Computed values

At the DFT (r2SCAN) level, Sn2AgNi4Sb in #139 (in the Ni4InSn2Sb lattice) shows an average nearest-neighbor distance of 2.588 angstrom and a ⟨d_NN⟩ (Ag site, 6-fold coordination) of 2.625 angstrom.